Computed values

formula  case  functional  remark  result
atomic H adsorbed on hydroxylated tetragonal SrTiO3(001), SrO-ended, with 3.3 OH that bridge two Sr and 3.3 lattice OH per nm²  coverage of 0.83 nm⁻²  r2SCAN+rVV10  not checked against measurements; the program warned about an electronic state; a self-trapped state could be lower; the gap nearly closes, so it's sensitive to the cell and method; the real surface's reconstruction is left out; the surface is metastable, as it has a lower form  binding energy to the surface (negative if bound) -2.56 eV; adsorption energy per half H2 molecule consumed, free H2 as reference -0.23 eV
CHF3 on clean Si(100)-p(2×2) with buckled dimers  molecular adsorption, coverage 0.85 nm⁻²  HSE06-D3//r2SCAN+rVV10  the same calculation in r2SCAN+rVV10 missed its lab check  binding energy to the surface (negative if bound) -0.24 eV
HCl adsorbed on fluorinated rutile SnO2(110) with 4.7 terminal and 4.7 bridging F per nm²  molecular adsorption, coverage 0.78 nm⁻²  RPBE-D3//r2SCAN+rVV10  not checked against measurements; depends on the slab's thickness  binding energy to the surface (negative if bound) -0.26 eV
MoCl5 on clean Cu(111)  molecular adsorption, coverage 1.14 nm⁻²  r2SCAN+rVV10  this method missed its lab check  binding energy to the surface (negative if bound) -3.84 eV
CH3CHNCH3 adsorbed on Si-terminated IrSi(011) (axes b < a < c)  -  RPBE//rev-vdW-DF2  the same calculation in rev-vdW-DF2 missed its lab check  ΔE_ads (negative for stable adsorption) -0.72 eV; formation energy w.r.t. CH4(g) + NH3(g) + H2(g) 3.09 eV
tBuCOOH adsorbed on hydroxylated anatase TiO2(001), with 4.7 terminal OH per nm²  molecular adsorption, coverage 0.78 nm⁻²  r2SCAN+rVV10  not checked against measurements; the real surface's reconstruction is left out  binding energy to the surface (negative if bound) -1.07 eV
SiF4 adsorbed on fluorinated monoclinic HfO2(001), with 7.6 bridging F per nm²  coverage 0.95 per nm², intact  HSE06-D3//r2SCAN+rVV10  not checked against measurements; one of several forms of this termination; the surface is metastable, as it has a lower form; at best metastable, as a reacted form is lower in r2SCAN+rVV10  binding energy to the surface (negative if bound) -1.03 eV
HCl adsorbed on the mixed nickel/silicon-terminated (111) face of NiSi already covered with 3.5 chlorine atoms per square nanometer  1.16 nm² surface supercell  RPBE//rev-vdW-DF2  the same calculation in rev-vdW-DF2 missed its lab check on clean surfaces  ΔE_ads (negative for stable adsorption) 0.11 eV; adsorption energy difference from the bare surface (positive if weaker) 0.07 eV
RuO3 on Si-precovered Ru(0001) (15.7 Si/nm²)  1.02 nm² surface supercell  RPBE//rev-vdW-DF2  the same calculation in rev-vdW-DF2 missed its lab check on clean surfaces; the surface itself rearranges; an adsorbed state may be short-lived; the layer is metastable  ΔE_ads (negative for stable adsorption) -4.36 eV; adsorption energy difference from the bare surface (positive if weaker) -0.80 eV
adsorbed N2 on CH3-terminated amorphous SiO2, with 4.1 CH3 per nm² bonded to surface Si  molecular adsorption, coverage 0.69 nm⁻²  r2SCAN+rVV10  not checked against measurements; one small patch, and a learned potential made the glass  binding energy to the surface (negative if bound) -0.18 eV
HCl* on Si-terminated tetragonal MoSi2(112) with Cl* preadsorbed at 3.2 nm⁻²  1.24 nm² surface supercell  rev-vdW-DF2  this method missed its lab check on clean surfaces  ΔE_ads (negative for stable adsorption) -0.37 eV; adsorption energy difference from the bare surface (positive if weaker) -0.09 eV
iPrOH adsorbed on β-Si3N4(0001) with 6.0 NH2 and 6.0 NH per nm²  molecular adsorption, coverage 0.67 nm⁻²  ωB97M-V//r2SCAN+rVV10  not checked against measurements  binding energy to the surface (negative if bound) -0.57 eV
MeOH adsorbed on Si0.5Ge0.5(100)-(2×1), with one Cl on each dimer atom  molecular adsorption, coverage 0.82 nm⁻²  HSE06-D3//r2SCAN+rVV10  not checked against measurements; one random arrangement of the alloy  binding energy to the surface (negative if bound) -0.26 eV
Ti(OiPr)4 adsorbed on bare β-Ga2O3(010)  molecular adsorption, coverage 0.49 nm⁻²  RPBE-D3//r2SCAN+rVV10  not checked against measurements; the surface is metastable, as it has a lower form  binding energy to the surface (negative if bound) -3.65 eV
SiMe3F adsorbed on hydroxylated α-Al2O3(0001), with 15.3 bridging OH per nm²  molecular adsorption, coverage 0.73 nm⁻²  HSE06-D3//r2SCAN+rVV10  not checked against measurements  binding energy to the surface (negative if bound) -0.60 eV
NO on clean Ir(111)  molecular adsorption, coverage 0.98 nm⁻²  vdW-DF2  the same calculation in r2SCAN+rVV10 missed its lab check  binding energy to the surface (negative if bound) -1.51 eV
EtCOOH adsorbed on bare TiN(100)  molecular adsorption, coverage 0.86 nm⁻²  vdW-DF2  the same calculation in r2SCAN+rVV10 missed its lab check; at best metastable, as a reacted form is lower in r2SCAN+rVV10  binding energy to the surface (negative if bound) -0.94 eV
pyridine adsorbed on bare amorphous InGaZnO4  molecular adsorption, coverage 0.86 nm⁻²  ωB97M-V//r2SCAN+rVV10  not checked against measurements; one small patch, and a learned potential made the glass  binding energy to the surface (negative if bound) -1.92 eV
CH4 on the (110) surface of molybdenum precovered with 7.1 CH3 species per nm²  1.12 nm² surface supercell  optB88-vdW//rev-vdW-DF2  the same calculation in rev-vdW-DF2 missed its lab check on clean surfaces  ΔE_ads (negative for stable adsorption) -0.08 eV; adsorption energy difference from the bare surface (positive if weaker) 0.08 eV
SiCl4 adsorbed on AlN(10-10) with one NH2 on each top Al and one H on each top N  molecular adsorption, coverage 1.08 nm⁻²  rev-vdW-DF2//r2SCAN+rVV10  not checked against measurements  binding energy to the surface (negative if bound) -0.85 eV
TiCl4 adsorbed on GaN(10-10), with one F on each top Ga and one H on each top N  coverage 1.01 per nm², intact  HSE06-D3//r2SCAN+rVV10  not checked against measurements; at best metastable, as a reacted form is lower in r2SCAN+rVV10  binding energy to the surface (negative if bound) -1.18 eV
(3-dimethylaminopropyl)dimethylindium adsorbed on fluorinated bixbyite In2O3(111), with 10.1 F per nm²  molecular adsorption, coverage 0.56 nm⁻²  RPBE-D3//r2SCAN+rVV10  not checked against measurements; partly dissociated, with a bond stretched by over 18%; one of several forms of this termination; a bond of the surface opens  binding energy to the surface (negative if bound) -2.11 eV
Al(CH3CH(CH2)CH3)3 adsorbed on Al-terminated θ-CuAl2(001) precovered with 1.6 acac per nm²  1.83 nm² cell, acac: acetylacetonate  RPBE//rev-vdW-DF2  the same calculation in rev-vdW-DF2 missed its lab check on clean surfaces  ΔE_ads (negative for stable adsorption) 1.74 eV
H2S adsorbed on zinc-blende ZnS(110), with one H2S for each top Zn, a third of them split into SH and H  molecular adsorption, coverage 0.82 nm⁻²  r2SCAN+rVV10  not checked against measurements  binding energy to the surface (negative if bound) -0.31 eV
Al(N(CH3)2)Cl2(ads) on Al3Ti(110) with outermost Al layer  -  optB88-vdW//rev-vdW-DF2  the same calculation in rev-vdW-DF2 missed its lab check  ΔE_ads (negative for stable adsorption) -2.48 eV; E_f [Al(s)/CH4(g)/NH3(g)/HCl(g)/H2(g) references] -3.32 eV
F adatom on the Al-terminated (110) surface of γ-TiAl  -  RPBE//rev-vdW-DF2  the same calculation in rev-vdW-DF2 missed its lab check  ΔE_ads (negative for stable adsorption) -4.86 eV; formation energy relative to HF(g) and H2(g) -1.18 eV
AlI adsorbed on Al/Ni-terminated NiAl(110) precovered with 3.2 I per nm²  0.94 nm² cell  rev-vdW-DF2  this method missed its lab check on clean surfaces  ΔE_ads (negative for stable adsorption) -2.62 eV; adsorption energy difference from the bare surface (positive if weaker) -0.20 eV
HfCl4 adsorbed on bare In0.5Ga0.5As(110)  coverage 0.69 per nm², intact  rev-vdW-DF2//r2SCAN+rVV10  the same calculation in r2SCAN+rVV10 missed its lab check; the alloy is an ordered stand-in  binding energy to the surface (negative if bound) -0.95 eV
PH3 on wurtzite ZnO(0001) hydroxylated with 5.6 bridging OH per square nanometre  molecular adsorption, coverage 0.92 nm⁻²  RPBE-D3//r2SCAN+rVV10  not checked against measurements; the slab has an unscreened polarization field; a bond of the surface opens  binding energy to the surface (negative if bound) -0.52 eV
SiH2(NMe2)2 adsorbed on bare cubic TaN(100), distorted  molecular adsorption, coverage 0.65 nm⁻²  vdW-DF2  the same calculation in r2SCAN+rVV10 missed its lab check; the clean slab has a lower form in this method; the thin slab distorts; the surface is metastable, as it has a lower form  binding energy to the surface (negative if bound) -1.67 eV
ZnEt2 adsorbed on 4H-SiC(0001), with one H on each top Si atom  molecular adsorption, coverage 0.64 nm⁻²  RPBE-D3//r2SCAN+rVV10  not checked against measurements  binding energy to the surface (negative if bound) -0.44 eV
H2 adsorbed on Si-terminated C49-TiSi2(021) (axes a < c < b)  -  RPBE//rev-vdW-DF2  the same calculation in rev-vdW-DF2 missed its lab check  ΔE_ads (negative for stable adsorption) 0.01 eV